When Al on N's site in wurtzite AlN [P63mc] (charge +1, spin 3/2, about C3v symmetry, nucleus: Al with 4 N at 1.87 to 1.90 Å, 4.91 Å from the atom with the most spin, mean of 6 alike) is calculated with r²SCAN on HSE06 geometries (remark: the isotropic part lacks core polarization), the ²⁷Al isotropic hyperfine coupling constant is 4.61 MHz and the ²⁷Al dipolar hyperfine coupling b (A∥ = a_iso + 2b) is 0.58 MHz.
We ran hybrid DFT (HSE06) on a nearest-neighbor H(i)–V(O) pair in alpha-alumina [R-3c, no. 167] (charge 0, spin 1/2, about C1 symmetry, nucleus: Al with 1 H at 1.81 Å and 5 O at 1.85 to 2.04 Å, 3.6 Å from the atom with the most spin) (remark: this charge is never the stable one; the isotropic part lacks core polarization) and found that its ²⁷Al isotropic hyperfine coupling constant is 44.9 MHz and its ²⁷Al dipolar hyperfine coupling b (A∥ = a_iso + 2b) is 3.33 MHz.